Computed values

Compound & System & Method & Remark & A$_{iso}$(¹¹⁵In) [MHz] & ¹¹⁵In hyperfine interaction along the principal axis of weakest coupling [MHz] & ¹¹⁵In A-tensor principal value (middle by absolute value) [MHz] & ¹¹⁵In hyperfine coupling tensor principal component (largest in magnitude) [MHz] \\
\hline
low-density amorphous InGaZnO$_{4}$ (5.53 g/cm³) & In atom (neighbours O at 2.07, 2.10, 2.27, 2.39 and 2.44 Å; nearest metal Zn at 3.14 Å; 2.1 Å from the defect) with the most spin in its sphere at an O vacancy with one H 2.1 Å away (charge 0; as H on metal; the missing O was bonded to 2 In and 1 Zn; the metals nearest to the vacant site are In at 2.1 Å, In at 2.1 Å, Zn at 2.4 Å, Zn at 3.6 Å and Zn at 3.6 Å) & LAK on r2SCAN geometries & not checked against measurements; a learned potential made the glass; the structure isn't a minimum in HSE06; it may ionize in a larger cell; the isotropic part lacks core polarization; this form is never the stable one in HSE06 & 3197 & 3130 & 3134 & 3327 \\
amorphous phase of In-Ga-Zn-O with 4:2:3 cation stoichiometry & In atom (neighbours O at 2.07, 2.08, 2.08, 2.23 and 2.38 Å; nearest metal In at 2.97 Å; 6.09 Å from the defect) at an O vacancy holding one H (charge 0; as H on metal; the missing O was bonded to 2 In and 1 Zn; nearest metals Zn at 1.8 Å, In at 1.8 Å, In at 3.3 Å, Ga at 3.5 Å and In at 3.5 Å) & r2SCAN & not checked against measurements; a learned potential made the glass; it may ionize in a larger cell; this method's Ga and In couplings were 30 to 70% too small in two measured radicals; the isotropic part lacks core polarization; this form is never the stable one in HSE06 & 85.1 & 83.0 & 84.1 & 88.2 \\
amorphous phase of In-Ga-Zn-O with 1:1:4 cation stoichiometry & In atom (neighbours O at 2.06, 2.11, 2.13, 2.25, 2.29 and 2.62 Å; nearest metal Ga at 2.92 Å; 5.06 Å from the defect) at an O vacancy holding one H (charge 0; as H on metal; the missing O was bonded to 2 Ga and 2 Zn; nearest metals Ga at 1.8 Å, Zn at 1.8 Å, Zn at 2.5 Å, Ga at 2.6 Å and Zn at 3.3 Å) & LAK on r2SCAN geometries & not checked against measurements; a learned potential made the glass; it may ionize in a larger cell; the isotropic part lacks core polarization; this form is never the stable one in HSE06 & 73.4 & 71.7 & 71.8 & 76.5 \\